Formula  Case  Method  Remark  ¹⁷O quadrupolar coupling constant C_Q [MHz]
amorphous InGaZnO4 of low density (5.53 g/cm³)  O atom (bonded to 3 In; 2.89 Å from the defect) at an O vacancy (charge +2; the missing O was bonded to 3 In and 1 Ga; nearest metals Ga at 2.1 Å, In at 2.3 Å, In at 2.6 Å, In at 2.6 Å and Ga at 3.3 Å)  LAK on r²SCAN geometries  such values missed their lab check; a learned potential made the glass; includes a lasting rearrangement of the glass  2.55